Simulation summary

Calculations on monoclinic CoNi₃Si₄Ta₄ [Pm] with DFT-PBE yield an average distance from the Ta site to its 11 nearest neighbors of 2.755 Å.